An In atom (bonded to 5 O; 2.72 Å from the defect) at an O vacancy (charge 0; the missing O was bonded to 3 In and 1 Zn; nearest metals In at 1.4 Å, In at 2.0 Å, In at 2.7 Å, Zn at 2.7 Å and Ga at 3.1 Å) in amorphous InGaZnO4 quenched at 3 K/ps was studied in HSE06 on r2SCAN geometries (remark: such values missed their lab check, which had only other elements; a learned potential made the glass; it may ionize in a larger cell), where its ¹¹⁵In quadrupolar coupling constant C_Q equals 200 MHz.